DFT results

amorphous oxide of In and Ga in the atomic ratio 1:5, O atom (bonded to 3 Ga; 3.29 Å from the defect) at interstitial H (charge +1; as a hydroxyl; nearest metals Ga at 2.5 Å, Ga at 2.6 Å, In at 2.8 Å, Ga at 2.8 Å and In at 2.9 Å) | LAK on r²SCAN geometries (remark: such values missed their lab check; a learned potential made the glass) | ¹⁷O NMR quadrupolar coupling parameter C_Q: 5.14 MHz
reaction MoO2(acac)2* → MoO2(acac)* + acac* on Mo(110) precovered with 4.6 O per nm², 1.75 nm² cell, acac: acetylacetonate | r²SCAN+rVV10//rev-vdW-DF2 (remark: the same calculation in rev-vdW-DF2 missed its lab check on clean surfaces' barriers; DFT didn't follow the whole path; further bonds break past the saddle) | energy barrier for the surface reaction from the adsorbed initial state: 0.95 eV | transition-state energy referenced to the vapour-phase reactant: -5.20 eV | transition-state destabilisation relative to the clean surface, both energies referenced to the gas (positive = less stable): 1.37 eV
otherwise clean AlN(101̄0) surface, reaction H* + H* → H2(g) (recombinative desorption) at two top atoms that face each other across a trough (Al-H and N-H), 1.23 nm² surface cell | transition-state theory on HSE06-D3(BJ)//r²SCAN+rVV10 (remark: r2SCAN+rVV10 missed its lab check on barriers; the products lie above the transition state) | log10 k (k in s⁻¹) at 1100 °C: 8.8 | log10 k (k in s⁻¹) at 1350 °C: 9.5 | log10 k (k in s⁻¹) at 1600 °C: 10.0
the reaction Si3H8* → SiH3SiH2SiH2* + H* on Co/Si-terminated CoSi(100) precovered with 4.3 PF3 per nm², 1.17 nm² cell | r²SCAN+rVV10//rev-vdW-DF2 (remark: not checked against measurements; an adsorbed state may be short-lived; the slab's lower magnetic state isn't used) | ΔE of reaction with adsorbates at infinite separation: 0.00 eV
amorphous oxide of In and Zn in the atomic ratio 1:1, O atom (neighbours Zn at 1.93 Å (which has 4 O), In at 2.07 Å (6 O), In at 2.08 Å (6 O), In at 2.29 Å (6 O)), defect-free, melt-quenched sample 7, broadened by 1 eV, energy scale aligned to the experimental peak of ZnO | r²SCAN with half a core hole (remark: such values missed their lab check; a learned potential made the glass) | O K-edge absorption onset at a cross section of 0.25 Mb: 531.87 eV | O K-edge XAS centroid (528–548 eV): 538.98 eV | O K-edge XAS peak position (1st of 3 peaks): 533.3 eV | energy of the 2nd of 3 peaks in the O K-edge XANES: 537.6 eV | energy of the 3rd of 3 absorption maxima at the oxygen K edge: 541.9 eV
intermediate in the aqueous cleavage of the Ga-O bond of Ga(OH)2(H2O)-OSn(OH)3 (a cluster model of an oxide of In, Ga, Zn or Sn, such as IGZO or ITO) by HF, 3 further explicit waters, etchant at 1 mol/L, a path on which the metal first binds the new group; at this point: with the bond whole and a new group other than water on the metal | B3LYP-D4/C-PCM | angle between the newly bound group and the leaving group at the reaction center: 122 deg
wet-etch step in which aqueous F⁻ breaks the Si-H bond on silicon (modeled as the cluster SiH(SiH₃)₂-H), no further explicit waters, etchant at 1 mol/L, associative path | LC-ωPBE-D3(BJ)/SMD//B3LYP-D4 (remark: this method missed its lab check; no saddle was found, so a constrained structure stands in for it; with so few waters the separated reactants lie too high, so the etchant seems too reactive) | relative Gibbs energy of TS1 (Si-F formation, 25 °C, separated reactants taken as zero): 10.1 kJ mol⁻¹
amorphous indium gallium zinc oxide with an atomic ratio of In:Ga:Zn = 2:1:1, O atom (bonded to 1 In, 1 Ga and 1 Zn; 3.64 Å from the defect) at an O vacancy holding one H (charge +1; as H on metal; the missing O was bonded to 3 In and 1 Zn; nearest metals In at 2.0 Å, Zn at 2.0 Å, In at 2.3 Å, In at 2.4 Å and Ga at 3.2 Å) | r2SCAN (remark: such values missed their lab check; a learned potential made the glass) | ¹⁷O NMR quadrupolar coupling parameter C_Q: 4.99 MHz | electric-field-gradient (EFG) asymmetry η: 0.74
yttrium-doped HfO₂ in the polar Pca2_1 phase, Y on 6.25% of cation sites with compensating V_O on 1.56% of O sites, film orientation (111), biaxial strain -3%, one Hf₃₀Y₂O₆₃ SQS, switching path: uniform, via Pbcm, oxygen through the cation planes | HSE06 on r²SCAN+rVV10 geometries | calculated band-gap energy (at the transition state): 4.68 eV
CH₃C(CH)(CH₂)NH₂_ads on platinum (111) | rev-vdW-DF2 | nearest surface Pt distance from adsorbate C: 2.01 angstrom | nearest surface Pt distance from adsorbate N: 2.09 angstrom | maximum C–C bond distance in the adsorbate: 1.55 angstrom | d_C–N of the adsorbed species: 1.49 angstrom
transition state 1 for breaking the Y–O bond of the Y₂O₃ model cluster Y(OH)₂(H₂O)–OY(OH)₂(H₂O) by H₂O₂ in aqueous solution, with the O–O bond of H₂O₂ staying intact, 3 further explicit waters, etchant at 1 mol/L, a path on which the metal first binds the new group; at this point: Y-O forms | ωB97M-V/SMD//B3LYP-D4 | WBI of the Y–O bond to the leaving group: 0.49
α-cristobalite SiO2(101) with 4.9 single silanols per nm², O atom (bonded to C and Al) of intact adsorbed Al(OEt)3, coverage 0.61 per nm² | r²SCAN ΔSCF on r²SCAN+rVV10 geometries (remark: its lab check passed, but had no case like this) | O 1s core ionization energy (relative to the vacuum level of the surface with no adsorbate, calibrated using one experimental peak): 536.58 eV | O 1s CLS relative to the substrate component: -1.39 eV | initial-state term of ΔEB(O 1s) relative to the substrate line: -1.50 eV | final-state relaxation term in BE(O 1s) − BE(substrate O 1s): 0.11 eV